Calculated properties

According to HSEsol, antimony sulfide (space group R$\bar{3}$c) (under an applied pressure of 1.5 GPa) has a calculated smallest direct gap of 1.535 eV and an optical transition energy (median) of 4.121 eV. As measured, Sb2S3 (Pnma) at ambient pressure has a smallest direct gap of 1.72 eV (single crystal, direct, optical absorption).

According to GW (G0W0@PBE), CdS (space group P63mc) (started as P63mc) has a calculated E$_{gap}$ of 1.9 eV. Experimentally, CdS (wurtzite, zincblende) has a band gap of 2.42 eV (300 K, direct).

According to PBEsol+DMFT, MnCu$_{3}$Al$_{2}$ (space group P4/mmm) (remark: not the ground state) has a largest lasting magnetic moment of any d shell in the paramagnetic regime of 3.430 μ_B and a maximum short-time (τ = 0) d-shell moment of 3.585 μ_B.

At the AM05 level, Sc$_{2}$InS (space group R$\bar{3}$m) shows a DOS near E$_{F}$ (about ±0.2 eV) of 0.497 states/eV per atom and an avg. Fermi velocity v$_{F}$ of 4.020 10⁵ m/s.

At the DFT (PBEsol) level, plutonium monosilicide (space group F$\bar{4}$3m) (remark: not the ground state) shows a DOS near E$_{F}$ (about ±0.2 eV) of 5.597 states/eV per atom, an avg. Fermi velocity v$_{F}$ of 0.723 10⁵ m/s, a near-E$_{F}$ spin polarization of 79.65 %, a largest single-site spin moment (m$_{max}$) of 4.665 μ_B and an energy relative to the Pnma phase of 1322 meV/atom.

According to MACE-MPA-0 (machine-learned potential), CrPd$_{2}$Ag$_{6}$ (space group C2/m) (remark: without LO-TO splitting) has a maximum zone-center phonon frequency (no LO-TO splitting) of 170 1/cm.

According to rVV10, chloroform (space group P6$_{3}$) (under an applied pressure of 3 GPa) (remark: doubtful) has an orientationally averaged effective hole mass (harmonic average) of 2.768 m0.

According to DFT-LDA, TaTi$_{3}$C$_{2}$Si$_{2}$ (space group Pmm2) (remark: doubtful: the average over energy may be far from the value at the Fermi level itself, and can even change the other way) has a DOS near E$_{F}$ (about ±0.2 eV) of 0.555 states/eV per atom.

At the DFT (PBEsol) level, Ga2AlN3 (space group Cm) (Cm order with 39% unlike pairs) shows a ΔE$_{f}$ of -0.9 eV atom⁻¹.

At the DFT (PBEsol) level, ScInAl$_{2}$N$_{4}$ (space group P3m1) (uniaxial ε_[0001] = -3%, ε$_{⊥}$ = 0) (remark: without LO-TO splitting) shows a maximum zone-center phonon frequency (no LO-TO splitting) of 806 1/cm.

According to r2SCAN meta-GGA, MgMn$_{5}$Se$_{6}$ (space group P$\bar{6}$2m) (remark: doubtful: two programs disagree under PBEsol) has a ΔE$_{f}$ of -0.9 eV atom⁻¹.

According to DFT (PBEsol), Sr$_{2}$CrO$_{3}$H (space group Immm) (remark: not the ground state) has a calculated E$_{gap}$ of 0.0 eV.

At the DFT (PBEsol) level, Ga$_{2}$AlPAs$_{2}$ (space group Imm2) (remark: doubtful) shows a static dielectric constant ε$_{0}$ of 14.

According to DFT (PBEsol), a sheet of SnCdSe2 has an average in-plane Young's modulus Y$_{2D}$ of 28.30 N/m.

At the DFT (PBEsol) level, TiNb$_{6}$Pb (space group Amm2) shows a V/N of 18 Å³/atom.

At the r2SCAN meta-GGA level, Ni$_{2}$CuAl (space group Pmmn) (with the lattice vectors of Ni$_{2}$CuSn) shows a DOS near E$_{F}$ (about ±0.2 eV) of 0.467 states/eV per atom.

At the HSE06 hybrid DFT level, cobalt(II) pyrophosphate (space group C2/m) (120° spiral spin structure) shows a largest single-site spin moment (m$_{max}$) of 2.755 μ_B.

According to HSE06 hybrid DFT, CsNaBr2 (space group P4/nmm) (remark: doubtful) has an orientationally averaged effective hole mass (harmonic average) of 1.268 m0.

According to r2SCAN meta-GGA, ordered Hf$_{0.5}$Ti$_{1.5}$Ge (space group P$\bar{3}$m1) has a ΔE$_{f}$ of -0.5 eV atom⁻¹.

At the PET-MAD-S 1.6 (machine-learned potential) level, Cs$_{2}$PdCdBr$_{6}$ (space group I4/mmm) shows a Hill shear modulus of 9.14 GPa, an aggregate Young's modulus Y (VRH) of 22.98 GPa, a c$_{11}$ of 34.25 GPa, a c$_{12}$ of 15.55 GPa, a c$_{13}$ of 5.72 GPa and a c$_{33}$ of 24.69 GPa.

At the DFT (PBEsol) level, ScPtCuSn (space group F-43m) shows a ΔE$_{f}$ of -0.7 eV atom⁻¹.

According to r2SCAN meta-GGA, Cr$_{3}$FeCo$_{4}$ (space group Fmm2) has an a-axis length of 4.876 angstrom, a lattice constant b of 7.884 angstrom, a lattice parameter c of 8.591 angstrom, a crystallographic density D$_{x}$ of 9.001 g/cm³ and an average nearest-neighbor distance of 2.409 angstrom.

According to DFT (PBEsol), Hf$_{5}$C$_{4}$O (space group R$\bar{3}$m) (with the lattice vectors of Ti$_{5}$C$_{4}$O) has a DOS near E$_{F}$ (about ±0.2 eV) of 0.242 states/eV per atom, a Hill shear modulus of 274.5 GPa, an aggregate Young's modulus Y (VRH) of 700.4 GPa, a c$_{11}$ of 880.6 GPa, a c$_{12}$ of 296.2 GPa and a c$_{13}$ of 394.0 GPa.

At the HSE06 hybrid DFT level, KNaPH (space group P3m1) (+3% uniaxial strain parallel to [11$\bar{2}$0]) shows a V/N of 24 Å³/atom.

At the HSE06 hybrid DFT level, La$_{2}$PtPd (space group Pmc2$_{1}$) (remark: doubtful: it includes the strain energy of another functional's geometry) shows a ΔE$_{f}$ of -1.1 eV atom⁻¹.

At the DFT (PBEsol) level, Ca6In2O (space group Fm-3m) (-1% biaxial strain in the (110) plane) shows a DOS near E$_{F}$ (about ±0.2 eV) of 1.062 states/eV per atom, a total energy per atom referenced to zero strain of 1.464 meV/atom and an average in-plane normal stress (+ tensile, − compressive) of -0.802 GPa.

At the mBEEF level, Cs$_{3}$ErV$_{2}$O$_{8}$ (space group P$\bar{3}$m1) (remark: doubtful: it includes the strain energy of another functional's geometry) shows a ΔE$_{f}$ of -2.8 eV atom⁻¹.

According to DFT-LDA, tin(II) telluride (space group P6$_{3}$/mmc) (remark: doubtful: it includes the strain energy of another functional's geometry) has an energy relative to the I4/mmm phase of -22.99 meV/atom.

At the v2-sregTM level, ScRhGa (space group Pnma) shows a DOS near E$_{F}$ (about ±0.4 eV) of 0.632 states/eV per atom.

According to HSE06 hybrid DFT, Ca$_{2}$H$_{3}$Br (space group P$\bar{3}$m1) (-0.8% uniaxial strain parallel to [0001]) has a V/N of 15 Å³/atom.

According to mBJ, KNaZn$_{3}$O$_{4}$ (space group Cm) has a calculated smallest direct gap of 3.139 eV.

According to DFT (PBEsol), SmAgPb (space group P6$_{3}$mc) (applied [1$\bar{1}$00]–[0001] shear of +1.5%) has a near-E$_{F}$ spin polarization of 84.92 %, a largest single-site spin moment (m$_{max}$) of 5.626 μ_B and a tangential stress of 0.473 GPa.